Within PBE+D3(BJ), V_Ga[0] (site 1 of 2) in trigonal ordered In0.5Ga0.5S0.75Se0.25 in P3m1, No. 156 (under +1.5% of biaxial strain in the (0001) plane, 32-atom cell) is found to have an average outward displacement of the defect's nearest neighbors of 0.147 Å and a maximum atomic displacement in the host lattice of 1.047 Å.
Te_Se[0] in rhombohedral ordered Hg0.5Cd0.5Se0.5Te0.5 in R3m, No. 160 (28-atom cell) was studied in PBE, where its average outward displacement of the defect's nearest neighbors equals 0.127 Å and its maximum atomic displacement in the host lattice equals 0.174 Å.
V_Hf[0] in trigonal HfTaNbC3 in P3m1, No. 156 (24-atom cell) was studied in r²SCAN, where its average outward displacement of the defect's nearest neighbors equals 0.070 Å and its maximum atomic displacement in the host lattice equals 0.103 Å.
V_In[0] in tetragonal ordered InAs0.5P0.5 in P-4m2, No. 115 (32-atom cell) was studied in PBEsol, where its average outward displacement of the defect's nearest neighbors equals -0.355 Å and its maximum atomic displacement in the host lattice equals 0.469 Å.
Within r²SCAN, V_S[0] in trigonal MgSn2SSe2 in P-3m1, No. 164 (24-atom cell) is found to have an average outward displacement of the defect's nearest neighbors of -0.091 Å and a maximum atomic displacement in the host lattice of 0.092 Å.
Within PBE, V_Zr[0] (site 1 of 2) in rhombohedral Zr3NbC4 in R-3m, No. 166 (32-atom cell) is found to have an average outward displacement of the defect's nearest neighbors of 0.080 Å and a maximum atomic displacement in the host lattice of 0.088 Å.
Within PBEsol, V_Ti[0] in orthorhombic ordered Zr0.5Ti0.5O2 in Pnc2, No. 30 (24-atom cell) is found to have an average outward displacement of the defect's nearest neighbors of 0.324 Å and a maximum atomic displacement in the host lattice of 0.600 Å.
Within PBEsol, V_Mg[0] in rhombohedral ordered Mg0.5Zn0.5SiO3 in R3, No. 146 (40-atom cell) is found to have an average outward displacement of the defect's nearest neighbors of 0.064 Å and a maximum atomic displacement in the host lattice of 0.241 Å.
Within PBE+D3(BJ), a neutral Nb vacancy in NbMoS2Se2 in P-6m2 (24-atom cell) is found to have an average outward displacement of the defect's nearest neighbors of 0.046 Å and a maximum atomic displacement in the host lattice of 0.069 Å.
Within PBE, V_Ti[0] (site 1 of 2) in orthorhombic ZrTi2H3 in Ama2, No. 40 (24-atom cell) is found to have an average outward displacement of the defect's nearest neighbors of -0.135 Å and a maximum atomic displacement in the host lattice of 0.213 Å.
Within PBEsol, V_W[0] in trigonal TaWMoP3 in P3m1, No. 156 (24-atom cell) is found to have an average outward displacement of the defect's nearest neighbors of -0.083 Å and a maximum atomic displacement in the host lattice of 0.091 Å.
Within PBE, V_Ni[0] in orthorhombic CoNi2Al3 in Cmmm, No. 65 (24-atom cell) is found to have an average outward displacement of the defect's nearest neighbors of -0.067 Å and a maximum atomic displacement in the host lattice of 0.084 Å.
V_P[0] (next to 1 Al, 2 Ga and 1 In) in monoclinic ordered In0.4Ga0.4Al0.2P in Cm, No. 8 (30-atom cell) was studied in PBEsol, where its average outward displacement of the defect's nearest neighbors equals -0.163 Å and its maximum atomic displacement in the host lattice equals 0.830 Å.
Within r²SCAN, V_Ti[0] in La2Ti2O7 pyrochlore (44-atom cell) is found to have an average outward displacement of the defect's nearest neighbors of 0.264 Å and a maximum atomic displacement in the host lattice of 0.323 Å.
V_Zn[0] (site 1 of 3) in trigonal Cd3Zn3S5Se in P3m1, No. 156 (36-atom cell) was studied in PBEsol, where its average outward displacement of the defect's nearest neighbors equals 0.030 Å and its maximum atomic displacement in the host lattice equals 0.149 Å.
Within PBEsol, V_In[0] (site 1 of 3) in rhombohedral ordered In1.5Ga0.5O3 in R3, No. 146 (40-atom cell) is found to have an average outward displacement of the defect's nearest neighbors of 0.153 Å and a maximum atomic displacement in the host lattice of 0.277 Å.
Ti_Zr[0] in orthorhombic ordered Zr0.5Ti0.5GeO4 in Immm, No. 71 (48-atom cell) was studied in PBEsol, where its average outward displacement of the defect's nearest neighbors equals -0.099 Å and its maximum atomic displacement in the host lattice equals 0.117 Å.
V_Al[0] (site 4 of 7) in rhombohedral Al7P2As5 in R3m, No. 160 (56-atom cell) was studied in r²SCAN, where its average outward displacement of the defect's nearest neighbors equals 0.010 Å and its maximum atomic displacement in the host lattice equals 0.078 Å.
V_Sc[0] in orthorhombic ScTaB4 in Pmmm, No. 47 (24-atom cell) was studied in PBEsol, where its average outward displacement of the defect's nearest neighbors equals -0.015 Å and its maximum atomic displacement in the host lattice equals 0.030 Å.
A neutral Mo vacancy in WMoS2Te2 in P-6m2 (24-atom cell) was studied in rev-vdW-DF2, where its average outward displacement of the defect's nearest neighbors equals -0.085 Å and its maximum atomic displacement in the host lattice equals 0.087 Å.
Within PBEsol, Pt_Ni[0] in orthorhombic PtNi2 in Immm, No. 71 (27-atom cell) is found to have an average outward displacement of the defect's nearest neighbors of 0.031 Å and a maximum atomic displacement in the host lattice of 0.081 Å.
Within r²SCAN, V_Se[0] in tetragonal Th2N2Se in I4/mmm, No. 139 (25-atom cell) is found to have an average outward displacement of the defect's nearest neighbors of -0.013 Å and a maximum atomic displacement in the host lattice of 0.059 Å.
Within PBE, V_N[0] in wurtzite AlN (48-atom cell) is found to have an average outward displacement of the defect's nearest neighbors of -0.016 Å and a maximum atomic displacement in the host lattice of 0.082 Å.
V_Y[0] (6-fold site) in hexagonal Y2SSe2 in P-6m2, No. 187 (under -1% of biaxial strain in the (0001) plane (on the ordered crystal's own axes), 35-atom cell) was studied in PBEsol, where its average outward displacement of the defect's nearest neighbors equals 0.536 Å and its maximum atomic displacement in the host lattice equals 0.601 Å.
A neutral Mo vacancy (site 2 of 2) in WMo3C4 in Pmm2 (32-atom cell) was studied in PBE, where its average outward displacement of the defect's nearest neighbors equals 0.107 Å and its maximum atomic displacement in the host lattice equals 0.116 Å.
A neutral Ga-on-Y antisite in YGaO3 in R32 (40-atom cell) was studied in PBEsol, where its average outward displacement of the defect's nearest neighbors equals -0.180 Å and its maximum atomic displacement in the host lattice equals 0.352 Å.
V_O[0] in spinel MgCo2O4 (28-atom cell) was studied in r²SCAN, where its average outward displacement of the defect's nearest neighbors equals -0.065 Å and its maximum atomic displacement in the host lattice equals 0.118 Å.
V_Al[0] (site 1 of 4) in monoclinic ordered In0.2Al0.8Sb in Cm, No. 8 (30-atom cell) was studied in PBE, where its average outward displacement of the defect's nearest neighbors equals -0.237 Å and its maximum atomic displacement in the host lattice equals 0.256 Å.
V_N[0] (site 4 of 8) in monoclinic ordered Si0.5Ge2.5N4 in Pm, No. 6 (28-atom cell) was studied in PBE, where its average outward displacement of the defect's nearest neighbors equals -0.102 Å and its maximum atomic displacement in the host lattice equals 0.124 Å.
Within PBEsol, In_As[0] in cubic InAs in F-43m, No. 216 (32-atom cell) is found to have an average outward displacement of the defect's nearest neighbors of 0.110 Å and a maximum atomic displacement in the host lattice of 0.110 Å.
Within PBEsol, V_Ni[0] in cubic Be4NiSi in F-43m, No. 216 (24-atom cell) is found to have an average outward displacement of the defect's nearest neighbors of 0.003 Å and a maximum atomic displacement in the host lattice of 0.023 Å.
V_Se[0] (site 3 of 3) in monoclinic ordered PtS0.5Se1.5 in Pm, No. 6 (24-atom cell) was studied in PBE+D3(BJ), where its average outward displacement of the defect's nearest neighbors equals -0.011 Å and its maximum atomic displacement in the host lattice equals 0.094 Å.